Q: What does r2SCAN-D4//PBE0-D3(BJ) give for gaseous P(NMe2)?
A: The singlet → triplet spin-state energy ΔE is 2.3 kJ mol⁻¹.

Q: What does PBE0-D3(BJ) give for gaseous CI2?
A: The singlet → triplet spin-state energy ΔE is 20.3 kJ mol⁻¹.

Task: estimate the ωB97M-V//PBE0-D3(BJ) result for gaseous RhHBr2 (remark: a ground state's spin is unsure).
Answer: singlet → triplet spin-state energy ΔE 1.5 kJ mol⁻¹

Q: What does PBE0-D3(BJ) give for gaseous TaMe3 (remark: a ground state's spin is unsure)?
A: The singlet → triplet spin-state energy ΔE is -2.1 kJ mol⁻¹.

Task: estimate the PBE0-D3(BJ) result for gaseous RuO2.
Answer: singlet → triplet spin-state energy ΔE 38.4 kJ mol⁻¹

Task: estimate the PBE0-D3(BJ) result for gaseous Ni(Me-amd)2 (Me-amd: N,N'-dimethylacetamidinato).
Answer: singlet → triplet spin-state energy ΔE 21.7 kJ mol⁻¹

Task: estimate the ωB97M-V//PBE0-D3(BJ) result for gaseous HfEt2.
Answer: singlet → triplet spin-state energy ΔE 56.9 kJ mol⁻¹

Q: What does r2SCAN-D4//PBE0-D3(BJ) give for gaseous ScBr (remark: a ground state's spin is unsure)?
A: The singlet → triplet spin-state energy ΔE is -8.8 kJ mol⁻¹.

Task: estimate the ωB97M-V//ωB97X-D3(BJ) result for gaseous Ni(SiHCl2)Cp (remark: a ground state's spin is unsure).
Answer: S–T gap (E_triplet − E_singlet) 6.8 kJ mol⁻¹

Q: What does PBE0-D3(BJ)//ωB97X-D3(BJ) give for gaseous Ni(SiH2Cl)(tmeda)Cl (tmeda: tetramethylethylenediamine)?
A: The S–T gap (E_triplet − E_singlet) is 8.2 kJ mol⁻¹.

Task: estimate the ωB97M-V//ωB97X-D3(BJ) result for gaseous Ni(NH2NH)Cp.
Answer: S–T gap (E_triplet − E_singlet) 16.1 kJ mol⁻¹

Q: What does PW6B95-D3(BJ)//ωB97X-D3(BJ) give for gaseous RuHCl3 (remark: a ground state's spin is unsure)?
A: The S–T gap (E_triplet − E_singlet) is 1.9 kJ mol⁻¹.

Task: estimate the r2SCAN-D4//PBE0-D3(BJ) result for gaseous Ni(dmap)2 (dmap: 1-dimethylamino-2-propoxide) (remark: a ground state's spin is unsure).
Answer: energy of the triplet relative to the singlet 21.7 kJ/mol

Task: estimate the PBE0-D3(BJ) result for gaseous Mo(OtBu)4 (remark: a ground state's spin is unsure).
Answer: singlet → triplet spin-state energy ΔE -6.1 kJ mol⁻¹

Task: estimate the r2SCAN-D4//PBE0-D3(BJ) result for gaseous WO2.
Answer: singlet → triplet spin-state energy ΔE 12.0 kJ mol⁻¹

Q: What does ωB97M(2)//PBE0-D3(BJ) give for gaseous CoCl(CO)4 (remark: a ground state's spin is unsure)?
A: The singlet → triplet spin-state energy ΔE is 180.3 kJ mol⁻¹.

Task: estimate the r2SCAN-D4//ωB97X-D3(BJ) result for gaseous Co(C2H5)I(CO)2(NO) (remark: spin-contaminated).
Answer: S–T gap (E_triplet − E_singlet) 86.4 kJ mol⁻¹

Task: estimate the r2SCAN-D4//PBE0-D3(BJ) result for gaseous [V(NEtMe)4]2 (remark: a ground state's spin is unsure).
Answer: singlet → triplet spin-state energy ΔE 0.3 kJ mol⁻¹

Q: What does PBE0-D3(BJ) give for gaseous TaEt3 (remark: a ground state's spin is unsure)?
A: The singlet → triplet spin-state energy ΔE is -3.7 kJ mol⁻¹.

Q: What does ωB97M-V//PBE0-D3(BJ) give for gaseous Ni(tfac)2 (tfac: trifluoroacetylacetonato) (remark: spin-contaminated; a ground state's spin is unsure)?
A: The singlet → triplet spin-state energy ΔE is 1.7 kJ mol⁻¹.

Q: What does PW6B95-D3(BJ)//ωB97X-D3(BJ) give for gaseous Rh(C2H5)Cl2 (remark: a ground state's spin is unsure)?
A: The S–T gap (E_triplet − E_singlet) is 8.5 kJ mol⁻¹.

Task: estimate the ωB97M-V//PBE0-D3(BJ) result for gaseous [VMe4]2 (remark: spin-contaminated; a ground state's spin is unsure).
Answer: singlet → triplet spin-state energy ΔE 0.0 kJ mol⁻¹

Task: estimate the r2SCAN-D4//ωB97X-D3(BJ) result for gaseous Mo(N(CH3)2)3Cl.
Answer: S–T gap (E_triplet − E_singlet) 3.2 kJ mol⁻¹

Q: What does PBE0-D3(BJ)//ωB97X-D3(BJ) give for gaseous Mo(CH2CHCH2)Cp(CO)?
A: The S–T gap (E_triplet − E_singlet) is 11.0 kJ mol⁻¹.